Calculated properties

NbTiO4 (Cmmm), (100) surface, 13.2 Å film; PBEsol; mean distance to the nearest neighbour: 1.908 Å; distance between the film's outermost nuclei: 12.79 Å; shortest distance between two atoms: 1.812 Å
IrRh5, (100) film, about 13 Å thick ({111} on the underlying cubic axes), with Cu for the outermost Rh; PBE; mean distance to the nearest neighbour: 2.647 Å; height between the outermost atoms: 10.85 Å; distance from a replaced site to the nearest atom of the rest of the film: 2.623 Å